r2SCAN gives Ti<sub>5</sub>Rh<sub>3</sub> in Im-3m, cubic an intensity reflection coefficient at 450 nm of 44 %, an intensity reflection coefficient at 550 nm of 61 %, an intensity reflection coefficient at 633 nm of 69 % and an intensity reflection coefficient at 650 nm of 69 %. r2SCAN gives TaNiSi in Pnma, orthorhombic an intensity reflection coefficient at 450 nm of 47 %, an intensity reflection coefficient at 550 nm of 48 %, an intensity reflection coefficient at 633 nm of 50 % and an intensity reflection coefficient at 650 nm of 50 %. r2SCAN gives HfPd6Cu5 in Cmmm an intensity reflection coefficient at 450 nm of 60 %, an intensity reflection coefficient at 550 nm of 57 %, an intensity reflection coefficient at 633 nm of 58 % and an intensity reflection coefficient at 650 nm of 59 %. r2SCAN predicts that Pt5GaSn in P4/mmm has an intensity reflection coefficient at 450 nm of 66 %, an intensity reflection coefficient at 550 nm of 61 %, an intensity reflection coefficient at 633 nm of 62 % and an intensity reflection coefficient at 650 nm of 62 %. r2SCAN predicts that CsCl-type ScAl has an intensity reflection coefficient at 450 nm of 55 %, an intensity reflection coefficient at 550 nm of 61 %, an intensity reflection coefficient at 633 nm of 62 % and an intensity reflection coefficient at 650 nm of 61 %. r2SCAN predicts that ScRh<sub>5</sub>Ga<sub>4</sub> in P4/mmm, tetragonal has an intensity reflection coefficient at 450 nm of 45 %, an intensity reflection coefficient at 550 nm of 47 %, an intensity reflection coefficient at 633 nm of 48 % and an intensity reflection coefficient at 650 nm of 48 %. r2SCAN predicts that Ca<sub>3</sub>MgZn<sub>3</sub> in P2<sub>1</sub>/m, monoclinic has an intensity reflection coefficient at 450 nm of 65 %, an intensity reflection coefficient at 550 nm of 72 %, an intensity reflection coefficient at 633 nm of 74 % and an intensity reflection coefficient at 650 nm of 74 %. r2SCAN predicts that SrNi<sub>2</sub>Si in P6<sub>3</sub>/mmc, hexagonal has an intensity reflection coefficient at 450 nm of 48 %, an intensity reflection coefficient at 550 nm of 48 %, an intensity reflection coefficient at 633 nm of 47 % and an intensity reflection coefficient at 650 nm of 49 %.